2H-AlN, defect pair of a vacancy on the nitrogen sublattice and a hafnium atom occupying an aluminum lattice site, spin-1/2 center with charge -1 and roughly C1 symmetry / DD-PBE0 on HSE06 geometries / net unpaired spin on all aluminum atoms combined 0.43 electrons / net unpaired spin on all hafnium atoms combined 0.33 electrons / net unpaired spin on all nitrogen atoms combined 0.24 electrons
theta-Al2O3 in No. 12, defect pair of a nitrogen atom occupying an oxygen lattice site and a nitrogen atom occupying an oxygen lattice site, +1 charge state, total spin 1/2, 3-fold coordinated O site (mean O–Al distance 1.79 Å) and 3-fold coordinated O site (mean O–Al distance 1.79 Å), approximate point group C_2h / PBEsol on HSE06 geometries (remark: this charge is never the stable one) / net unpaired spin on all aluminum atoms combined 0.12 electrons / net unpaired spin on all nitrogen atoms combined 0.72 electrons / net unpaired spin on all oxygen atoms combined 0.16 electrons